Computed values

At the rSCAN level, rock-salt lanthanum phosphide (remark: doubtful) shows an electronic DOS in a window of about ±0.2 eV centered on the Fermi energy of 0.046 states/eV per atom.

At the GGA-PBE level, WTa3N4 (space group P2/m) (with the lattice vectors of WMo3N4) shows an electronic DOS in a window of about ±0.2 eV centered on the Fermi energy of 0.334 states/eV per atom.

According to r²SCAN, ZrW3TiC5 (space group R3m) (+2.4% biaxial strain in the (0001) plane, other dimensions held) has an electronic DOS in a window of about ±0.2 eV centered on the Fermi energy of 0.404 states/eV per atom.

According to GGA-PBEsol, BaCaAu2Si2 (space group Pmm2) (-4.5% [001] uniaxial strain, lateral dimensions fixed) has an electronic DOS in a window of about ±0.2 eV centered on the Fermi energy of 0.559 states/eV per atom and a uniaxial stress (tension positive) of -6.606 GPa.

At the PW91 level, TaNiGeSi (space group Pm) shows an electronic DOS in a window of about ±0.2 eV centered on the Fermi energy of 0.423 states/eV per atom.

At the MS2 level, AgCu (space group P4/mmm) (uniaxially strained by +3% along [001]) shows an electronic DOS in a window of about ±0.2 eV centered on the Fermi energy of 0.266 states/eV per atom and an average electron speed at the Fermi level of 10.42 10⁵ m/s.

According to revTPSS, Hf4NbN5 (space group I4/mmm) has an electronic DOS in a window of about ±0.2 eV centered on the Fermi energy of 0.287 states/eV per atom.

According to PW91, L12 Pt3Fe (space group Pm-3m) (remark: not the ground state) has an electronic DOS in a window of about ±0.2 eV centered on the Fermi energy of 1.080 states/eV per atom, an average electron speed at the Fermi level of 3.033 10⁵ m/s, a spin polarization around the Fermi energy of -38.01 % and a largest atomic spin magnetic moment of 3.270 Bohr magnetons. When Pt3Fe (Pm-3m) is measured, the ordered moment is 3.3 μB (Cu3Au type, for Fe, atomically ordered, neutron diffraction).

At the GGA-PBE level, Au2AgSn (space group P-6m2) shows an electronic DOS in a window of about ±0.2 eV centered on the Fermi energy of 0.506 states/eV per atom and an average electron speed at the Fermi level of 7.662 10⁵ m/s.

According to GGA-PBEsol, Mn6RuPtN2 (space group P4/mmm) (-1.5% biaxial strain parallel to (001)) (remark: doubtful) has an electronic DOS in a window of about ±0.2 eV centered on the Fermi energy of 1.138 states/eV per atom, a spin polarization around the Fermi energy of -21.67 %, a largest atomic spin magnetic moment of 2.749 Bohr magnetons, a total energy per atom referenced to zero strain of 2.419 meV atom⁻¹ and an average in-plane normal stress (+ tensile, − compressive) of 1.167 GPa.

At the LDA level, Ge5Si2C (space group P3m1) (uniaxially strained by +1.5% along [11-20]) (remark: doubtful) shows an electronic DOS in a window of about ±0.2 eV centered on the Fermi energy of 0.064 states/eV per atom.

At the GGA-PBE level, Ta2Nb4CN2 (space group C2) (+1% [001] uniaxial strain, lateral dimensions fixed) shows an electronic DOS in a window of about ±0.2 eV centered on the Fermi energy of 0.337 states/eV per atom, a total energy per atom referenced to zero strain of 1.760 meV atom⁻¹ and a uniaxial stress (tension positive) of 4.380 GPa.

At the GGA-PBEsol level, MnFeCo6 (space group P4/mmm) (+1.6% biaxial strain in the (110) plane) (remark: doubtful) shows an electronic DOS in a window of about ±0.2 eV centered on the Fermi energy of 1.223 states/eV per atom, a spin polarization around the Fermi energy of -56.31 %, a largest atomic spin magnetic moment of 2.594 Bohr magnetons, a total energy per atom referenced to zero strain of 7.311 meV atom⁻¹ and an average in-plane normal stress (+ tensile, − compressive) of 6.881 GPa.

According to LDA, an atomically thin sheet of HgGeSe3 has an electronic DOS in a window of about ±0.2 eV centered on the Fermi energy of 0.517 states/eV per atom.

According to GGA-PBEsol, molybdenum mononitride (space group P63/mmc) (uniaxially strained by +2.4% along [0001]) (remark: doubtful: the average over energy may be far from the value at the Fermi level itself, and can even change the other way) has an electronic DOS in a window of about ±0.2 eV centered on the Fermi energy of 0.394 states/eV per atom.

At the GGA-PBEsol level, TaNbAl6 (space group P4/mmm) (+0.5% biaxial strain in the (001) plane) shows an electronic DOS in a window of about ±0.2 eV centered on the Fermi energy of 0.134 states/eV per atom, a total energy per atom referenced to zero strain of 0.758 meV atom⁻¹ and an average in-plane normal stress (+ tensile, − compressive) of 1.647 GPa.